Computed values

Formula  Symmetry  Method  Remark  Result
lutetium pyrosilicate  Fd3̄m, no. 227  HLE17  doubtful  harmonic mean of the directional hole effective masses 1.761 m₀
Hg2ZnSeTe2  I-4m2  TASK  -  harmonic mean of the directional hole effective masses 0.095 m₀
ordered InP₀.₈As₀.₂  R3m, no. 160  DFT (LDA)  doubtful: the gap is so narrow that the bands may be inverted  harmonic mean of the directional hole effective masses 0.059 m₀
RbCs₂As  Fm3̄m, no. 225  TASK  -  harmonic mean of the directional hole effective masses 1.136 m₀
FrTlInCl₃  Cmmm, no. 65  TASK  -  harmonic mean of the directional hole effective masses 0.885 m₀
ordered MgS₀.₆Te₀.₄  I4̄m2, no. 119  DFT (r2SCAN)  -  harmonic mean of the directional hole effective masses 0.726 m₀
Zr₂N₂O  I4/mmm, no. 139  DFT-PBEsol  doubtful  harmonic mean of the directional hole effective masses 0.741 m₀
AgPbCl₃  Pm, no. 6  DFT-PBEsol  doubtful  harmonic mean of the directional hole effective masses 1.173 m₀
TlPS₂TeSe  P1, no. 1  PBEsol+D3(BJ)  -  harmonic mean of the directional hole effective masses 0.541 m₀
AuScTe₂  I4̄2d, no. 122  AM05  -  harmonic mean of the directional hole effective masses 0.982 m₀
Cd5S2Te3  I-4m2  WC  -  harmonic mean of the directional hole effective masses 0.181 m₀
Lu₂SSe₂  Immm, no. 71  DFT-PBEsol  -  harmonic mean of the directional hole effective masses 0.327 m₀; GH 31.98 GPa; Hill-averaged Young's modulus 79.11 GPa; polycrystalline Poisson's ratio ν (Hill average) 0.237; longitudinal wave speed cL in a polycrystal 3.599 km s⁻¹